DFT results

When one added water molecule (whole or as two hydroxyls) in amorphous Ga-Zn oxide (Ga:Zn = 2:1) (at a site beside a void where it rests at charge 0 as two hydroxyls, with O bonded to Zn at 1.98 Å, Zn at 2.31 Å, and O bonded to Ga at 1.91 Å, Zn at 1.98 Å, Fermi level at the conduction band minimum, against water vapour) is calculated with DD-PBE0 (remark: a learned potential made the glass; not checked against measurements, and a related check on crystals missed; without dispersion; one site in one model; includes a lasting rearrangement of the glass), the E^f (q = 0) is -0.36 eV.

We ran RPBE//rev-vdW-DF2 on CH3C(O)2CC(CH2)O_ads on molybdenum (111) (remark: the same calculation in rev-vdW-DF2 missed its lab check) and found that its E_form (ref. CH4(g), H2O(g), H2(g)) is 5.23 eV.

We ran optB88-vdW//rev-vdW-DF2 on Al(CH3)Br/Al3Ta(110) (Al-terminated) (remark: the same calculation in rev-vdW-DF2 missed its lab check) and found that its ΔE_form (ref. Al(s), HBr(g), CH4(g), H2(g)) is -1.63 eV.

When AlHI adsorbed on Al/Ir-terminated IrAl(110) is calculated with rev-vdW-DF2 (remark: this method missed its lab check; a bond is so stretched that an adsorbate may be little more than its pieces; some starts fell apart, so it may be short-lived), the energy of formation from Al(s) and HI(g) is -3.38 eV.

When a +2 charged peroxide defect (self-trapped holes) in amorphous Ga2O3 (on atoms within a few Å of an O site at the top of the valence band, originally bonded to Ga at 1.84 Å, Ga at 1.90 Å, Fermi level at the conduction band minimum, against the perfect film) is calculated with r2SCAN (remark: a learned potential made the glass; not checked against measurements, and a related check on crystals missed; one site in one model; includes a lasting rearrangement of the glass), the E^f (q = +2) is 4.29 eV.

When interstitial H near the a-Al2O3/a-SiO2 interface (depth of 3.6 Å in amorphous SiO2 from interface 2, 1 O neighbor(s) in charge state +1, 1 Si neighbor(s) in charge state -1, EF = E_VBM of a-Al2O3, referenced to molecular H2) is calculated with HSE06 (remark: one site in one model; not checked against measurements), the defect formation energy E_f for q = +1 is -2.66 eV and the defect formation energy E_f for q = -1 is 5.54 eV.

When CNC(CH2)NC on the (0001) surface of cobalt is calculated with r²SCAN+rVV10//rev-vdW-DF2 (remark: the same calculation in rev-vdW-DF2 missed its lab check), the E_form (ref. CH4(g), NH3(g), H2(g)) is 7.60 eV.

When Ti(CH3)Cl2 adsorbed on Si-terminated C54-TiSi2(111) is calculated with rev-vdW-DF2 (remark: this method missed its lab check; a pose that displaces a surface atom is lower), the ΔE_form (ref. Ti(s), CH4(g), HCl(g), H2(g)) is -2.79 eV.

We ran HISS on a peroxo species hosting self-trapped holes (charge state +2) in amorphous In-Ga-Zn-O (cation composition 1:3:2) (within a few Å of an O site at EV, initially d(O–Zn) = 1.90, 1.91 Å and d(O–In) = 2.06 Å, EF = EC, vs. defect-free film) (remark: a learned potential made the glass; not checked against measurements, and a related check on crystals missed; one site in one model) and found that its E^f (q = +2) is 5.48 eV.

When atomic O adsorbed on Al-terminated θ-CuAl2(001) precovered with 10.9 O per nm² (in-plane cell area 1.46 nm²) is calculated with r²SCAN+rVV10//rev-vdW-DF2 (remark: the same calculation in rev-vdW-DF2 missed its lab check on clean surfaces; the surface itself rearranges; the layer rearranges into a higher form than its reference, and a lower one may exist; the layer has a lower arrangement that the search missed; may include a further rebuilding of the surface), the E_f (vs. H2O(g), H2(g)) is -3.00 eV and the change in adsorption energy relative to the clean surface (positive = weaker binding) is -0.78 eV.

When CH2C(C)CCCH adsorbed on Ru(10-15) is calculated with r²SCAN+rVV10//rev-vdW-DF2 (remark: the same calculation in rev-vdW-DF2 missed its lab check), the E_f (vs. CH4(g), H2(g)) is 6.43 eV.

When CH3NHC adsorbed on Ni-terminated δ-Ni2Si(100) (axes b < a < c) is calculated with optB88-vdW//rev-vdW-DF2 (remark: the same calculation in rev-vdW-DF2 missed its lab check), the E_form (ref. CH4(g), NH3(g), H2(g)) is 2.48 eV.

When Ni/Si-terminated NiSi(111) with adsorbed CCCCC is calculated with r²SCAN+rVV10//rev-vdW-DF2 (remark: the same calculation in rev-vdW-DF2 missed its lab check; the surface itself rearranges), the E_f (vs. CH4(g), H2(g)) is 10.19 eV.

When CCCH2CH(O)CC_ads on tungsten (110) is calculated with optB88-vdW//rev-vdW-DF2 (remark: the same calculation in rev-vdW-DF2 missed its lab check), the E_form (ref. CH4(g), H2O(g), H2(g)) is 3.92 eV.

When Rh(C2H4)2Cp adsorbed on Rh(111) precovered with 12.7 H per nm² (in-plane cell area 1.57 nm²) is calculated with optB88-vdW//rev-vdW-DF2 (remark: the same calculation in rev-vdW-DF2 missed its lab check on clean surfaces), the formation energy (against Rh(C2H4)2Cp(g)) is -1.10 eV and the change in adsorption energy relative to the clean surface (positive = weaker binding) is 0.28 eV.

We ran rev-vdW-DF2 on RuCl(CO)2 adsorbed on Ru/Si-terminated CsCl-type RuSi(110) (remark: this method missed its lab check) and found that its ΔEf (vs. Ru(s), CH4(g), H2O(g), HCl(g), H2(g)) is 2.04 eV.

We ran optB88-vdW//rev-vdW-DF2 on Ta((CH3)3CN)(N(CH3)2)3(NH2) adsorbed on N-terminated ε-TaN(10-11) (remark: the same calculation in rev-vdW-DF2 missed its lab check) and found that its ΔE_form (ref. Ta(s), CH4(g), NH3(g), H2(g)) is 2.26 eV.

We ran HISS on O_i in amorphous InGaZnO4 generated with a cooling rate of 270 K/ps (at a site where it rests at charge 0 as a peroxide ion, with O bonded to Zn at 2.00 Å, In at 2.09 Å, and O bonded to In at 2.12 Å, Zn at 2.27 Å, Zn at 2.32 Å, Fermi level at the conduction band minimum, against ½O2) (remark: a learned potential made the glass; not checked against measurements, and a related check on crystals missed; one site in one model) and found that its E^f (q = 0) is 0.73 eV.

When a peroxo defect of charge +2 arising from hole self-trapping in noncrystalline Ga-Zn oxide (Ga:Zn molar ratio 5:1) (on atoms within a few Å of an O site at the top of the valence band, originally bonded to Ga at 1.90 Å, Ga at 1.90 Å, Zn at 2.07 Å, Ga at 2.29 Å, Fermi level at the conduction band minimum, against the perfect film) is calculated with r2SCAN (remark: a learned potential made the glass; not checked against measurements, and a related check on crystals missed; one site in one model), the E^f (q = +2) is 4.48 eV.

When CH3CH2CH2 adsorbed on Al/Co-terminated CoAl(110) is calculated with r²SCAN+rVV10//rev-vdW-DF2 (remark: the same calculation in rev-vdW-DF2 missed its lab check; the slab's lower magnetic state isn't used), the E_f (vs. CH4(g), H2(g)) is 1.53 eV.

When SiI2CH2CHCH2/NiSi2(111) (Si-terminated) is calculated with RPBE//rev-vdW-DF2 (remark: the same calculation in rev-vdW-DF2 missed its lab check), the formation energy ΔEf with respect to gaseous CH4, SiH4, HI and H2 is 1.64 eV.

When RuH2(PF3)* on Al-terminated RuAl(100) precovered with 7.4 Al*/nm² (in-plane cell area 1.07 nm²) is calculated with optB88-vdW//rev-vdW-DF2 (remark: the same calculation in rev-vdW-DF2 missed its lab check on clean surfaces), the ΔE_form (ref. Ru(s), HF(g), PH3(g), H2(g)) is -4.29 eV and the change in adsorption energy relative to the clean surface (positive = weaker binding) is -0.66 eV.

We ran PBEsol on r²SCAN geometries on a neutral missing carbon atom in WC [#187] (chemical potentials bounded by the elemental phases or spontaneous vacancy formation, competing compounds not considered) (remark: not checked against measurements) and found that its formation energy in the W-rich limit is 2.16 eV and its formation energy in the C-rich limit is 2.65 eV.

When Co/Si-terminated CoSi(100) with adsorbed CH3NHCHCH is calculated with optB88-vdW//rev-vdW-DF2 (remark: the same calculation in rev-vdW-DF2 missed its lab check), the E_form (ref. CH4(g), NH3(g), H2(g)) is 2.52 eV.